Task: estimate the optB88-vdW result for CoPdGe(100) surface (space group #129) (film thickness 7.1 Å).
Answer: electronic density of states near the Fermi level (within about 0.2 eV) 1.067 states/eV per atom, near-E_F spin polarization -57.67 % and highest spin moment of any atom 0.979 μB

Q: What does PBEsol give for a (001) film of tin antimonide (SnSb) (about 9 Å thick, with yttrium in place of the outermost tin)?
A: The work function Φ is 4.25 eV.

Q: What does PBE give for a cadmium substitutional on aluminum in CuZn₂AlSe₄ (space group #121) (1-in-4 replacement)?
A: The substitution energy is 1.38 eV.

Q: What does PBE+D3(BJ) give for Sr substituting for K (10-fold site) in K4HgP2 (space group R-3m) (1 in 16) (remark: doubtful: it includes the strain energy of another functional's geometry)?
A: The substitution energy is -0.31 eV.

Q: What does r2SCAN give for Si substituting for B in BP (space group I-4m2) (under +1.5% of biaxial strain in the (001) plane, 1 in 16)?
A: The substitution energy is 2.23 eV.

Q: What does HSE06@PBE give for BeCd₄Se₂Te₃(010) surface (space group #8) (film thickness 4.3 Å)?
A: The calculated band gap E_g is 2.86 eV.

Task: estimate the PBE result for a tin substitutional on carbon (site 2 of 3) in carborundum (SiC) (space group #5) (1-in-15 replacement) (remark: doubtful: the average over energy may be far from the value at the Fermi level itself, and can even change the other way).
Answer: electronic density of states near the Fermi level (within about 0.4 eV) 0.136 states/eV per atom

Task: estimate the PBEsol result for an antimony substitutional on zinc in AlGaZnO₄ (space group #74) (1-in-4 replacement).
Answer: calculated largest gap near E_F 1.422 eV and calculated occupied-unoccupied gap 0.000 eV

Task: estimate the PET-MAD-S 1.6 (machine-learned potential) result for a neutral tellurium-on-phosphorus antisite defect in a sheet of TiZrPTe₂ (relative to the pure elements, supercell of 35 atoms).
Answer: defect formation energy 1.48 eV

Q: What does PW91 give for a sheet of ZrSeTe (space group #156) (number of layers: 5) (remark: doubtful)?
A: The work function Φ is 4.86 eV.

Q: What does PBE give for AlTaCSi (space group #160)?
A: The lattice constant a is 3.051 Å and the c-axis lattice parameter is 19.82 Å.

Q: What does LDA give for an arsenic substitutional on selenium (site 1 of 2) in ordered MoS₀.₅SeTe₀.₅ (space group #156) (1-in-8 replacement) (remark: doubtful: it includes the strain energy of another functional's geometry)?
A: The substitution energy is 1.33 eV.